Simulation summary

## monolayer CdCl2 on monolayer GaSe in parallel alignment, on sliding from AbbA BcA to AbbA CaB registry, stacking notation starts at the bottom, capitals mark anions, common in-plane lattice imposed on the layers
r2SCAN+rVV10 results
remark: not checked against measurements; the shear stress is rough
peak interlayer shear stress (out of AbbA CaB stacking): 249 MPa

## 180°-twisted (antiparallel) SnS2 bilayer whose stacking slides from AbC AcB to AbC BaC, P⊥ = 8 GPa, sites bottom → top, anions uppercase
optB86b-vdW results
remark: not checked against measurements
interlayer shear strength: 1834 MPa

## bilayer of GaSe-type GaInS2 (S-Ga-In-S from the bottom) on PtSe2 sliding from AbC AccA to AbC BaaB stacking, stacking notation starts at the bottom, capitals mark anions, common in-plane lattice imposed on the layers
LDA results
remark: not checked against measurements
peak interlayer shear stress (out of AbC BaaB stacking): 466 MPa

## bilayer of GaSe-type In2SeTe (Se-In-In-Te from the bottom) on GaSe-type In2SeTe (Te-In-In-Se from the bottom) sliding from AbbA BaaB to AbbA CbbC stacking, atomic planes listed from the bottom, A/B/C for anions and a/b/c for cations
r2SCAN+rVV10 results
remark: not checked against measurements
peak interlayer shear stress (out of AbbA CbbC stacking): 391 MPa